LaAu₃Sn₂ (Immm) by r2SCAN => magnetic moment 0.00 μ_B/atom
Y₁₆Hf₈N₂₃F (Immm), no spin by r2SCAN => E_form -1.97 eV atom⁻¹